DFT results

Ta2N (space group P-31m, no. 162), Pt dissolved, chemical-potential range limited by precipitation of the pure elements or by vacancies forming spontaneously, without other compounds as competing phases | RPBE on r2SCAN geometries (remark: the same calculation in r2SCAN missed its lab check; this route is in doubt) | equilibrium activation energy Q for diffusion via Ta vacancies in the Ta-rich limit, measured from its lowest-energy site: 5.20 eV | Q (V_Ta mechanism, equilibrium, N-rich, from the most stable site): 4.03 eV